formula  space group  functional  result
RbCuCl3  Pbcn  DFT-r2SCAN  degree of spin polarisation of a current flowing in the best direction 0.0 %; maximum altermagnetic spin splitting 0.00 eV; average altermagnetic (AM) splitting of opposite-spin bands 0.000 eV; energy of the lowest non-altermagnetic order relative to the lowest altermagnetic order -0.2 meV per magnetic atom
CoCrO(PO₄)  #12  r²SCAN+U  degree of spin polarisation of a current flowing in the best direction 0.0 %; maximum altermagnetic spin splitting 0.00 eV; average altermagnetic (AM) splitting of opposite-spin bands 0.000 eV; energy of the lowest non-altermagnetic order relative to the lowest altermagnetic order -17.0 meV per magnetic atom
SrCuFeF₇  #15  DFT-r2SCAN  degree of spin polarisation of a current flowing in the best direction 0.0 %; maximum altermagnetic spin splitting 0.00 eV; average altermagnetic (AM) splitting of opposite-spin bands 0.000 eV
Sr2CuFeO3S  P4/nmm  DFT-r2SCAN  degree of spin polarisation of a current flowing in the best direction 0.0 %; maximum altermagnetic spin splitting 0.00 eV; average altermagnetic (AM) splitting of opposite-spin bands 0.000 eV
NiVO(AsO4)  C2/c  r²SCAN+U  degree of spin polarisation of a current flowing in the best direction 0.0 %; maximum altermagnetic spin splitting 0.00 eV; average altermagnetic (AM) splitting of opposite-spin bands 0.000 eV; energy of the lowest non-altermagnetic order relative to the lowest altermagnetic order -10.8 meV per magnetic atom
MnNb₂TeS₃  #7  r²SCAN+rVV10  degree of spin polarisation of a current flowing in the best direction 0.0 %; maximum altermagnetic spin splitting 0.00 eV; average altermagnetic (AM) splitting of opposite-spin bands 0.000 eV; energy of the lowest non-altermagnetic order relative to the lowest altermagnetic order -2.7 meV per magnetic atom
CsReF6  P-1  r²SCAN+rVV10  degree of spin polarisation of a current flowing in the best direction 0.0 %; maximum altermagnetic spin splitting 0.00 eV; average altermagnetic (AM) splitting of opposite-spin bands 0.000 eV
K₂WBr₆  #87  r²SCAN+U  degree of spin polarisation of a current flowing in the best direction 0.0 %; maximum altermagnetic spin splitting 0.00 eV; average altermagnetic (AM) splitting of opposite-spin bands 0.000 eV
γ-MnO(OH)  #14  DFT-r2SCAN  degree of spin polarisation of a current flowing in the best direction 0.0 %; maximum altermagnetic spin splitting 0.00 eV; average altermagnetic (AM) splitting of opposite-spin bands 0.000 eV; energy of the lowest non-altermagnetic order relative to the lowest altermagnetic order -47.2 meV per magnetic atom
K₅CoO₂S  #123  r²SCAN+rVV10  degree of spin polarisation of a current flowing in the best direction 0.0 %; maximum altermagnetic spin splitting 0.00 eV; average altermagnetic (AM) splitting of opposite-spin bands 0.000 eV
KCuMnTe₂  #119  DFT-r2SCAN  degree of spin polarisation of a current flowing in the best direction 0.0 %; maximum altermagnetic spin splitting 0.00 eV; average altermagnetic (AM) splitting of opposite-spin bands 0.000 eV
NiCo2O2F4  P42/mnm  r²SCAN+U  degree of spin polarisation of a current flowing in the best direction 0.0 %; maximum altermagnetic spin splitting 0.00 eV; average altermagnetic (AM) splitting of opposite-spin bands 0.000 eV; energy of the lowest non-altermagnetic order relative to the lowest altermagnetic order -7.2 meV per magnetic atom
KCu₂F₆  #46  r²SCAN+rVV10  degree of spin polarisation of a current flowing in the best direction 0.0 %; maximum altermagnetic spin splitting 0.00 eV; average altermagnetic (AM) splitting of opposite-spin bands 0.000 eV
LiCrSe₂  #186  DFT-r2SCAN  degree of spin polarisation of a current flowing in the best direction 0.0 %; maximum altermagnetic spin splitting 0.00 eV; average altermagnetic (AM) splitting of opposite-spin bands 0.000 eV; energy of the lowest non-altermagnetic order relative to the lowest altermagnetic order -1.5 meV per magnetic atom
La2NiRuO6  P21/c  DFT-r2SCAN  degree of spin polarisation of a current flowing in the best direction 0.0 %; maximum altermagnetic spin splitting 0.00 eV; average altermagnetic (AM) splitting of opposite-spin bands 0.000 eV; energy of the lowest non-altermagnetic order relative to the lowest altermagnetic order -5.8 meV per magnetic atom
KTiCl₃  #12  r²SCAN+U+rVV10  degree of spin polarisation of a current flowing in the best direction 0.0 %; maximum altermagnetic spin splitting 0.00 eV; average altermagnetic (AM) splitting of opposite-spin bands 0.000 eV
pyrite-type MnS₂  -  r²SCAN+rVV10  degree of spin polarisation of a current flowing in the best direction 0.0 %; maximum altermagnetic spin splitting 0.00 eV; average altermagnetic (AM) splitting of opposite-spin bands 0.000 eV; energy of the lowest non-altermagnetic order relative to the lowest altermagnetic order -4.9 meV per magnetic atom